At the GGA-PBEsol level, MnS2 [P42/mnm] shows a net magnetization of 0.00 μ_B/atom.
According to r²SCAN, VCrNi12In2 [I4/mmm] has a net magnetization of 0.10 μ_B/atom.